ordered IrPt$_3$Ge$_{0.5}$Si$_{3.5}$ in #6, neutral vacancy on the Si sublattice (site 2 of 7), 32-atom supercell by LDA → DOS within ~0.4 eV of E$_F$ 0.260 states/eV per atom
Mg$_3$GaSn$_4$ in #47 by HSE06 → DOS within ~0.4 eV of E$_F$ 0.392 states/eV per atom
Ti3C2Si in P63/mmc, Gd substituting for Ti (6-fold site), 1 in 24 by r2SCAN → DOS within ~0.4 eV of E$_F$ 0.301 states/eV per atom, spin polarization near the Fermi level -0.57 %, M$_{tot}$ per cell 7.011 μ_B, maximum spin magnetic moment on a single atom 6.882 μ_B
ZrAg4 in C2/m by HSE06 → DOS within ~0.4 eV of E$_F$ 0.380 states/eV per atom
ordered Ga$_{0.8}$Al$_{0.2}$P$_{0.2}$Sb$_{0.8}$ in #160, Si incorporated on the Ga sublattice (site 3 of 4), 1 out of 12 by N12 → DOS within ~0.4 eV of E$_F$ 0.174 states/eV per atom
Y$_3$Sc$_2$Sb$_3$ in #193, La incorporated on the Y sublattice, x_La = 8.33% by LDA → DOS within ~0.4 eV of E$_F$ 0.871 states/eV per atom
Mo$_3$Al$_8$ in #12 by HSEsol+SOC (remark: doubtful: the average over energy may be far from the value at the Fermi level itself, and can even change the other way) → DOS within ~0.4 eV of E$_F$ 0.091 states/eV per atom
Mg$_6$ZnAl in #12, Ga incorporated on the Zn sublattice, 1 out of 4 by SG4 → DOS within ~0.4 eV of E$_F$ 0.378 states/eV per atom
Ni$_4$Te$_3$SO$_4$ in #107 by AM05 → DOS within ~0.4 eV of E$_F$ 0.685 states/eV per atom, spin polarization near the Fermi level -11.19 %, maximum spin magnetic moment on a single atom 0.815 μ_B
SrMgPdZn in #160, neutral Pd antisite on the Mg site, 32-atom supercell by r2SCAN → DOS within ~0.4 eV of E$_F$ 0.434 states/eV per atom
BaAg$_2$Al$_2$ in #129, neutral O at an interstitial site, 30-atom supercell by PBEsol → DOS within ~0.4 eV of E$_F$ 0.518 states/eV per atom
MgScPdNi in #216, neutral vacancy on the Ni sublattice, 32-atom supercell by r2SCAN → DOS within ~0.4 eV of E$_F$ 0.599 states/eV per atom
Sc4Ru3Co in I4/mmm by HSE06 → DOS within ~0.4 eV of E$_F$ 0.480 states/eV per atom
Hf4Ir3Cu in I4/mmm by HSE06 → DOS within ~0.4 eV of E$_F$ 0.414 states/eV per atom
L12 trinickel aluminide, Ge incorporated on the Al sublattice, x_Ge = 25% by r2SCAN → DOS within ~0.4 eV of E$_F$ 0.621 states/eV per atom, spin polarization near the Fermi level -45.52 %, M$_{tot}$ per cell 3.032 μ_B, maximum spin magnetic moment on a single atom 0.283 μ_B
BaCu$_2$InS$_4$ in #121 by HSE06 → DOS within ~0.4 eV of E$_F$ 0.277 states/eV per atom
PdIn in #221, Ru incorporated on the Pd sublattice, 1 out of 16 by AM05 → DOS within ~0.4 eV of E$_F$ 0.349 states/eV per atom
Co3PdNi3 in I4mm, neutral Ni vacancy (next to 8 Co and 4 Ni), 35-atom cell by PBEsol → DOS within ~0.4 eV of E$_F$ 1.250 states/eV per atom, spin polarization near the Fermi level -64.37 %, M$_{tot}$ per cell 35.82 μ_B, maximum spin magnetic moment on a single atom 1.864 μ_B
Nb$_3$W$_6$Ta$_2$Mo in #71 by r2SCAN → DOS within ~0.4 eV of E$_F$ 0.577 states/eV per atom, G$_{Hill}$ 94.48 GPa, Young's modulus (Voigt–Reuss–Hill average) 252.7 GPa, mixing enthalpy with respect to Immm NbW$_2$Mo and Immm NbW$_2$Ta -6.125 meV atom⁻¹, isotropic Poisson ratio (VRH) 0.337, longitudinal acoustic velocity (polycrystalline average) 5.004 km/s
Pd$_{14}$ZnAs in #38, Ag incorporated on the Pd sublattice (site 1 of 7), 1 out of 28 by optB86b-vdW → DOS within ~0.4 eV of E$_F$ 1.083 states/eV per atom
Pd$_6$Ag$_2$Ge in #189, neutral vacancy on the Ag sublattice, 27-atom supercell by r2SCAN → DOS within ~0.4 eV of E$_F$ 0.546 states/eV per atom
MnFeSi$_4$ in #123 by rev-vdW-DF2 → DOS within ~0.4 eV of E$_F$ 0.543 states/eV per atom, spin polarization near the Fermi level -5.70 %, maximum spin magnetic moment on a single atom 0.291 μ_B
BaPdZnSb$_2$ in #67, P incorporated on the Sb sublattice (4-fold site), 1 out of 12 by r²SCAN+rVV10 → DOS within ~0.4 eV of E$_F$ 0.279 states/eV per atom
Sc$_3$Cu$_3$SiGe$_2$ in #157, Au incorporated on the Cu sublattice, 1 out of 9 by HSE12 → DOS within ~0.4 eV of E$_F$ 0.108 states/eV per atom